Compound & Space group & System & Theory & Average volume per atom [Å³/atom] \\
\hline
TaInO3 & P4mm, #99 & no spin & r²SCANh & 16 \\
Ga3Ni8TiMg3Ge & Pm-3m, #221 & - & r2SCAN & 12 \\
Al3BeZr2 & P6_3/mmc, #194 & - & r2SCAN & 17 \\
SnHg3 & Pm-3m, #221 & - & r²SCAN+rVV10 & 24 \\